crystal; symmetry; theory; result
Ag2HgZnCl4; I-42m; r²SCAN; "ε_inf 3.65; lowest optical phonon frequency at Γ -33 cm⁻¹; ω_max(Γ) with LO–TO splitting 300 cm⁻¹"
Cu2GaAlS4; I-4; AFQMC on cohesion (with the RPA's size correction); "atomisation energy per atom calculated with AFQMC 4.13 eV atom⁻¹; correlation fraction of the cohesive energy (E_coh^corr/E_coh) 41 %"
BiFr5H2; Cmmm; HSE06; calculated VBM–CBM gap 0.62 eV
Ba3P4Ru2; Aem2; r²SCAN; heat of formation -1.13 eV atom⁻¹